Compound; Functional; net magnetization [μB/atom]; measured
full-Heusler SnMnNi2; HSE06+D3; 1.2; saturation moment per atom = 1.02 μB
B2 RhHf; r2SCAN+D4; 0.0; -